DFT results

| Formula | Case | Functional | Mean length of the Si atom's bonds to the host (in the third atomic layer) [Å] | Mean length of the Si atom's bonds to the host (in the fifth atomic layer) [Å] | Mean length of the Si atom's bonds to the host (in the seventh atomic layer) [Å] | Mean length of the Si atom's bonds to the host (in the ninth atomic layer) [Å] |
|---|---|---|---|---|---|---|
| bare AlAs (001) slab with a c(4×4)β surface reconstruction | neutral Si atom on Al's site, A = 1.28 nm² per surface cell | r²SCAN+rVV10 | 2.37 | 2.39 | 2.38 | 2.40 |